{"compound": "Os1 Sb1 Se1", "space_group": "P21/c, monoclinic", "system": "Cl_Se", "method": "HSE06", "remark": "further charges may be stable", "(+/0) thermodynamic transition level above the valence band edge [eV]": 0.98, "(+/0) thermodynamic transition level below the conduction band edge [eV]": 0.81, "(0/−) thermodynamic transition level above the valence band edge [eV]": 1.16, "(0/−) thermodynamic transition level below the conduction band edge [eV]": 0.63}
{"compound": "anatase titania", "space_group": "I41/amd, tetragonal", "system": "molybdenum interstitial migration, charge state +6", "method": "r²SCAN", "ΔE_m for 3D migration [eV]": 2.51}
{"compound": "Ge1 Mg1 O8 P2", "space_group": "C2/m, monoclinic", "system": "(11-2) slab, terminated by 2 O over PO2", "method": "r²SCAN", "surface energy per unit area [J/m^2]": 0.67}
{"compound": "Rh1 Sn1 Zr1", "space_group": "P-62c, hexagonal", "system": "(11-22) slab, terminated by Rh over ZrRh", "method": "r²SCAN", "vacuum work function [eV]": 4.06}
{"compound": "WB4", "space_group": "P63/mmc", "system": "(10-10) surface, ending in WB4 over WB4", "method": "r²SCAN", "surface energy per unit area [J/m^2]": 2.97}
{"compound": "discandium carbide", "space_group": "P-3m1, trigonal", "system": "(0001) slab, terminated by Sc over C", "method": "r²SCAN", "vacuum work function [eV]": 4.07}
{"compound": "defect chalcopyrite zinc selenogallate", "system": "V_Zn, in the growth that favours it most", "method": "r²SCAN with HSE06 band edges", "E_form at the VBM (q = +2) [eV]": 1.29, "E_form at the VBM (q = -1) [eV]": 2.16, "E_form at the VBM (q = -2) [eV]": 3.26}
{"compound": "Ag1 Pd1 Pt1 Zn1", "space_group": "P4mm, tetragonal", "system": "(101) slab, terminated by Ag over Pt", "method": "r²SCAN", "vacuum work function [eV]": 4.64}
{"compound": "Al1 Ga2 Rh4 Y1", "space_group": "R-3m, rhombohedral", "system": "(0001) slab, terminated by Rh over Ga", "method": "r²SCAN", "vacuum work function [eV]": 4.54}
{"compound": "monoclinic hafnium dioxide", "system": "Lu_Hf-Ti_Hf pair", "method": "PBE0", "binding energy E_b (energy released on pairing) for Lu_Hf^+ + Ti_Hf^+ → (Lu_Hf–Ti_Hf)^2+ [eV]": 0.09, "binding energy E_b (energy released on pairing) for Lu_Hf^0 + Ti_Hf^+ → (Lu_Hf–Ti_Hf)^+ [eV]": 0.17, "binding energy E_b (energy released on pairing) for Lu_Hf^0 + Ti_Hf^0 → (Lu_Hf–Ti_Hf)^0 [eV]": 0.17, "binding energy E_b (energy released on pairing) for Lu_Hf^- + Ti_Hf^0 → (Lu_Hf–Ti_Hf)^- [eV]": 0.16, "binding energy E_b (energy released on pairing) for Lu_Hf^- + Ti_Hf^- → (Lu_Hf–Ti_Hf)^2- [eV]": -0.16, "binding energy E_b (energy released on pairing) for Lu_Hf^- + Ti_Hf^2- → (Lu_Hf–Ti_Hf)^3- [eV]": -0.38}
{"compound": "Ag1 Ga1 Mg2 Te4", "space_group": "I-42m, tetragonal", "system": "Zn_Ga", "method": "r²SCAN+rVV10 with HSE06 band edges", "(0/−) thermodynamic transition level above the valence band edge [eV]": 0.14, "(0/−) thermodynamic transition level below the conduction band edge [eV]": 2.03}
{"compound": "L21 Ni2HfSn", "system": "(111) slab, terminated by a half-occupied layer of Sn over Ni", "method": "r²SCAN", "surface energy per unit area [J/m^2]": 1.76}
{"compound": "B1 Hf4 N3", "space_group": "Pm-3m, cubic", "system": "(210) slab, terminated by a half-occupied layer of Hf2N2 over Hf2BN", "method": "r²SCAN", "vacuum work function [eV]": 2.67}
{"compound": "Pt1 Sn1 Te1", "space_group": "P213, cubic", "system": "(110) slab, terminated by Pt2SnTe over 2 Sn, from the bulk band edges", "method": "HSE06", "VBM depth below vacuum [eV]": 4.66}
{"compound": "manganese(II) hexafluorotitanate", "space_group": "Fm-3m, cubic", "system": "(110) slab, terminated by 2 F over MnTiF2", "method": "r²SCAN+U", "outward displacement of the outermost F atoms relative to the slab centre [Å]": -0.02}
{"compound": "La2RhAu", "space_group": "Amm2", "system": "(001) surface, ending in La over Au", "method": "r²SCAN", "vacuum work function [eV]": 2.53}